Calculated properties

intermetallic LiZrRhSn (space group #216), -0.75% biaxial strain in the (001) plane
functional: GW (G0W0@HSE06)
calculated band gap Eg: 1.78 eV